DFT results

| compound | system | functional | remark | interatomic distance from Y to each of its 2 nearest As among the neighbours of Y and of its original site [Å] | 3rd shortest Y–As distance, counting neighbors of Y and of its unrelaxed position [Å] | interatomic distance from Y to each of its 2 nearest B among the neighbours of Y and of its original site [Å] | 3rd shortest Y–B distance, counting neighbors of Y and of its unrelaxed position [Å] | Y–As distance (4th nearest As among the neighbors of Y and of its original site) [Å] |
|---|---|---|---|---|---|---|---|---|
| zinc-blende BAs | B-site Y, charge +2, Y relaxed off the site | HSE06 | rough, as its electronic state depends on the k-points | 2.53 | 2.54 | 2.71 | 2.75 | 2.87 |